DFT results

formula, symmetry, system, theory, remark, result
CaH2O2, -, sheet, PBE, without LO-TO splitting, top optical phonon 3796 cm⁻¹
Fe2Zn4Ca11As12, "C2/m, No. 12", -, PBE, -, volume 23 Å³ per atom